Computed values

- Na3BrI2 [Immm], neutral Na vacancy (site 2 of 2), 30-atom cell, from the pure elements: PET-OMat-S (machine-learned potential) formation enthalpy 2.6 eV
- Ti5Sb3 [P63/mcm], W substituting for Ti (8-fold site), 1 in 20: DFT-r2SCAN energy of substitution 2.1 eV
- MgY2GeO6 [R-3], (11-20) slab, 10.8 Å film: r2SCAN+rVV10 valence band maximum below the vacuum level 6.6 eV
- LiScF4 [I41/a], (001) surface, 12.5 Å film: HSE12s calculated direct band gap 9.216 eV
- La4Sb3Bi [I4/mmm], Si at the Sb position (site 2 of 2), 1 in 12: WC (remark: doubtful: it includes the strain energy of another functional's geometry) energy of substitution 1.9 eV
- La3Ti4O12 [Amm2], neutral Ti-on-La antisite (site 2 of 3), 38-atom cell, from the pure elements: DFT-HSE06 (remark: doubtful: it includes the strain energy of another functional's geometry) formation enthalpy 4.0 eV
- V3Mo3Al [P-1], (100) slab, 10.2 Å film: DFT-HSE06 DOS within ~0.2 eV of E_F 0.483 states/eV per atom
- Ti2MnPt2CuAl2 [P-4m2]: rev-vdW-DF2 DOS within ~0.4 eV of E_F 0.524 states/eV per atom
- Ta3Nb4C3N4 [P3m1]: PET-OMat-S (machine-learned potential) G_VRH 184.7 GPa, Hill Young's modulus E_H 460.1 GPa, stiffness matrix element C11 536.4 GPa, stiffness matrix element C12 167.1 GPa, stiffness matrix element C13 153.0 GPa, stiffness matrix element C33 713.5 GPa
- MgBeGe2P4 [I-4]: DFT-r2SCAN cell volume per atom 20 Å³ per atom
- YbFe2Ge2 [I4/mmm], (100) slab, 5.8 Å film: DFT-r2SCAN (remark: 4f moments left out) magnetic moment 0.8 μB per atom
- KLi2As [R-3m], Se at the As position, 1 in 16: PET-OMat-S (machine-learned potential) energy of substitution -1.0 eV
- In8Te4Se3S [Pm], neutral In-site vacancy (site 6 of 8), 32-atom cell: r2SCAN+D3(BJ) mean outward displacement of first-shell atoms from the defect site 0.087 Å, greatest distance moved by any host atom 0.821 Å
- Nb4Co3Rh [Fmm2]: DFT-HSE06 (remark: doubtful: it includes the strain energy of another functional's geometry) mixing energy relative to NbRh and NbCo in the Pmma structure 30.05 meV/atom
- RbKMnF6 [F-43m], neutral K-site vacancy, 36-atom cell: TASK net spin magnetization integrated over the cell 11 μ_B, maximum local spin moment 2.782 μ_B
- Hf2Pt9Sb [P4/mmm], Sc at the Hf position, 1 in 4: DFT-HSE06 DOS within ~0.4 eV of E_F 0.219 states/eV per atom
- ordered Ru2Si0.75Ge2.25 [P1]: DFT-r2SCAN (remark: doubtful: the cells may differ in a second way, such as a distortion that only some of them made, so their differences needn't come from the stated change) average electron effective mass 1.65 m_e
- BaCdOPo [P6_3mc], (11-20) slab, 11.1 Å film: r2SCAN+D4 valence band maximum below the vacuum level 4.7 eV
- scandium pyrogermanate (Sc2Ge2O7) [P2_1/c]: DFT-PBEsol formation energy from the elements -2.6 eV atom⁻¹
- Ba3SnN [P63/mmc], neutral N vacancy, 30-atom cell, from the pure elements: optPBE-vdW (remark: doubtful: it includes the strain energy of another functional's geometry) formation enthalpy 0.7 eV
- MgCd2S3 [P3m1], Bi at the S position (site 1 of 6), 1 in 18: DFT-HSE06 (remark: doubtful: it includes the strain energy of another functional's geometry) energy of substitution 4.1 eV
- Sr3Mg3CdLa [I4mm]: DFT-PBEsol cell volume per atom 33 Å³ per atom
- Ti3CrC4 [R-3m]: DFT-r2SCAN DOS within ~0.4 eV of E_F 0.314 states/eV per atom, spin polarisation of the electronic states near the Fermi level 50.65 %, maximum local spin moment 1.840 μ_B
- PbCdS2 [P1], neutral S-on-Pb antisite (site 3 of 3), 24-atom cell, from the pure elements: DFT (LDA) (remark: doubtful: it includes the strain energy of another functional's geometry) formation enthalpy 1.7 eV